We ran transition-state theory on rev-vdW-DF2//r2SCAN+rVV10 on the reaction Ru(tmm)(CO)3 → Ru(tmm)(CO)2* + CO* (Ru(tmm)(CO)3 = tricarbonyl(trimethylenemethane)ruthenium) at a full inhibitor layer of diethyl sulfide (bound by Et2S → C4H9S* + ½ H2; 2.7 per nm²) on Cu (111), bare (in-plane cell area 1.48 nm², pressure of the gas 10 Pa) (remark: not checked against measurements; the inhibitors move aside, over an unknown barrier; the product can fall back, so it assumes a further step that takes 1 s; the top may be a constrained point on the way into the layer; with estimated vibrations) and found that its common logarithm of the net per-site reaction rate in s⁻¹ at 150 °C, competition from other reactions ignored is -22.9, its common logarithm of the net per-site reaction rate in s⁻¹ at 250 °C, competition from other reactions ignored is -21.0 and its common logarithm of the net per-site reaction rate in s⁻¹ at 350 °C, competition from other reactions ignored is -19.8.

We ran hybrid DFT (HSE06) on a complex of oxygen incorporated on the nitrogen sublattice and magnesium incorporated on the silicon sublattice in beta-Si3N4 in P6_3/m, no. 176 (lowest-energy structure taken separately for each charge) (remark: not checked against measurements) and found that its lowest of the three principal elastic dipole components, charge -1, Fermi level pinned to the VBM (positive = lattice dilation) is 6.6 eV, its second-largest principal value of the elastic dipole tensor P_ij at q = -1 with the Fermi level at the valence band edge (positive sign for expansion) is 13.4 eV and its elastic dipole tensor, max. principal value (q = -1, E_F at VBM, > 0 for expansion) is 16.3 eV.

We ran r2SCAN ΔSCF on hafnium incorporated on the gallium sublattice in wurtzite GaN in P6_3mc, no. 186 (charge +1, atom: Ga with 4 N at 1.94 to 1.97 Å, 3.3 Å from the defect) (remark: such values missed their lab check, which had only other elements) and found that its Ga 2p core-level shift relative to the perfect crystal is 0.46 eV, its initial-state Ga 2p binding-energy shift with respect to the pristine crystal is 0.49 eV and its core-hole screening component of the gallium 2p XPS chemical shift vs. the defect-free crystal is -0.03 eV.

When the reaction Ti-O + H2 → Ti-H + H-O of one molecule with one Ti-O bond in TiO2 (amorphous) (at a typical 1.92 Å bond making Ti–O–Ti angles of 97° and 155°, target Ti bonded to 6 O, leaving O to 3 Ti) is calculated with r2SCAN on r2SCAN+rVV10 geometries (remark: the same calculation in r2SCAN+rVV10 missed its lab check on reaction energies; a learned potential made the glass; the search is unsure in glasses with a metal; reducing the cations instead may be far more favourable; the attacked bond doesn't fully break), the energy of reaction from the separated gas molecule and glass, negative when energetically favored is 1.42 eV.

When a complex of nitrogen at a substitutional site and germanium at a substitutional site in c-Si (C3v-symmetric defect, net charge 0) is calculated with RPBE at r2SCAN's lattice, the N–Si separation averaged over 3 neighbours of the defect's nitrogen atom (64-site supercell, single-k-point sampling) is 1.876 Å.

When Ni2B in I4/mcm, no. 140 ((001) surface orientation, [100] transport direction, no grain boundaries, purely diffuse surface scattering) is calculated with r2SCAN + a Boltzmann size-effect model (remark: not checked against measurements; its bulk resistivity comes from a calculation that missed its lab check), the line resistivity at 295 K (5 nm CD, aspect ratio 1) is 21.0 micro-ohm cm, the line resistivity at 295 K (10 nm CD, aspect ratio 1) is 15.5 micro-ohm cm and the line resistivity at 295 K (20 nm CD, aspect ratio 1) is 12.6 micro-ohm cm.

When the jump of one host Al atom into a neighboring Al vacancy in NiAl in Pm-3m (2.86 Å jump with fractional vector 1, 0, 0) is calculated with r2SCAN + a wind-force scattering model (remark: this method missed its lab check; the calculated sign isn't robust; its sign is often wrong in transition metals), the wind effective valence times resistivity, K, with the current parallel to the atomic jump (negative sign for a wind force along the electron flow) is 25 micro-ohm cm.

When C40 TaSi2 in P6222 (r2SCAN structure) is calculated with r2SCAN + SOC + Boltzmann transport with a constant mean free path (remark: not checked against measurements), the transverse orbital magnetoresistance ratio averaged over three axes for field times mean free path of 100 T nm is 0.69 %, the transverse orbital magnetoresistance ratio averaged over three axes for field times mean free path of 1000 T nm is 28 %, the longitudinal orbital magnetoresistance Δρ/ρ at Bℓ = 100 T nm, averaged over three axes is 0.45 % and the longitudinal orbital magnetoresistance Δρ/ρ at Bℓ = 1000 T nm, averaged over three axes is 17 %.

We ran PBE0-D3(BJ)//ωB97X-D3(BJ) on gaseous AlMe2Cl (name: chlorodimethylaluminium (DMAC)) and found that its vertical IE is 9.86 eV and its adiabatic IP is 9.35 eV.

When the reaction SiH2(g) → SiH2* (addition to dangling bonds; one Si atom bonds to the bare site) at a bare C atom at a step's edge on otherwise H-covered 4H-SiC(0001) with bilayer steps (a neighbouring C bears H, 2.62 nm² cell) is calculated with r2SCAN+rVV10 (remark: not checked against measurements; a structure isn't fully relaxed), the product energy referenced to the separated reactants is -3.20 eV.

We ran RPBE//rev-vdW-DF2 on the reaction RuCp2* → Ru(cyclo[CCHCHCHCH])(Cp)* + H* on Ru(0001) precovered with 5.0 O per nm² (surface cell area 1.59 nm²) (remark: any barrier to entering the layer is left out) and found that its transition-state energy referenced to the vapour-phase reactant is 1.02 eV.

When gaseous ScCl3(thf) (thf: tetrahydrofuran) is calculated with PBE0-D3(BJ), the molecular dipole is 7.38 D, the HOMO energy level is -8.45 eV, the calculated HOMO–LUMO gap is 7.08 eV, the zero-point vibrational correction is 322.9 kJ/mol, the S° at T = 298 K is 473 J/(mol K) and the harmonic wavenumber of the strongest infrared band is 454 1/cm.